Computed values

## TiSiC2 (P3m1)
WC results
electron band mass: 0.66 m₀

## BiSbSeTe2 (R3m)
SCAN results
remark: doubtful: it includes the strain energy of another functional's geometry
formation enthalpy: -0.19 eV per atom

## GeSiO4 (C2)
DFT-PBEsol results
formation enthalpy: -2.27 eV per atom

## Co4AgCuNa2O8 (P-1)
revPBE results
volume: 10.2 Å³/atom

## ordered Sn0.5Ge0.5S0.5Te0.5 (R3m), Sb-on-Te substitution, 1 out of 7
PET-OMat-S (machine-learned potential) results
energy of substitution: 0.68 eV

## KCoO2 (Cmme), Mn substituting for Co, 1 in 8
DFT (LDA) results
unit cell dimension a: 5.233 angstrom
b: 5.221 angstrom
c: 7.718 angstrom
mean separation between the doped site and its nearest neighbour (NN): 1.707 angstrom
relative change in mean atomic volume: 0.305 %

## δ-tungsten mononitride, (11-20) surface, 8.5 Å slab
DFT (LDA) results
average nearest-neighbor distance: 2.100 angstrom
film thickness (nucleus to nucleus): 6.909 angstrom
minimum distance between any two atoms: 2.061 angstrom

## ordered Ta0.25Nb0.75Bi (C2)
DFT-PBE results
mean bond length at the Nb site for 6-fold coordination: 2.889 angstrom
mean bond length at the Ta site for 6-fold coordination: 2.891 angstrom